Calculated properties

* CN4Si2 (space group Aea2), Ru_C defect, reservoirs: phases into which the host would decompose: r2SCAN with HSE06 band edges formation energy with Fermi level at valence band top (charge -4) 22.61 eV
* InN (space group F-43m), Si on N's site: HSE06 hybrid DFT (remark: further charges may be stable) transition level above valence band (+3/+2) 0.42 eV, transition level below conduction band (+3/+2) 0.05 eV, transition level above valence band (+2/+1) 0.45 eV, transition level below conduction band (+2/+1) 0.02 eV, transition level above valence band (+1/0) 0.47 eV, transition level below conduction band (+1/0) 0.00 eV
* AsCuIn2Te2 (space group I-4m2), (116) surface plane, terminated by Te over CuIn2As, from the bulk band edges: r2SCAN+rVV10 ionization energy 4.76 eV
* CuO8P2Sr2 (space group C2/m), (310) surface plane, terminated by 2 O over O: r2SCAN meta-GGA surface energy 0.62 J/m2
* BeGeP2 (space group I-42d), P vacancy: DD-RSH-CAM transition level above valence band (+1/0) 0.64 eV, transition level below conduction band (+1/0) 1.05 eV, transition level above valence band (0/-1) 1.17 eV, transition level below conduction band (0/-1) 0.51 eV
* O8SrTi4 (space group P-1), neutral v_O defect, under O-rich conditions, 2i site with fractional coordinates 0.32, 0.19, 0.33: r2SCAN+U change of net moment 0.0 μB
* CsNaTe (space group P4/nmm), Ba on Cs's site, in the growth that favours it most: r2SCAN+rVV10 with HSE06 band edges formation energy with Fermi level in mid gap -0.22 eV
* SRO (space group Cm), (100) surface plane, terminated by Ru over Sr, from the bulk band edges: r2SCAN meta-GGA electron affinity 3.75 eV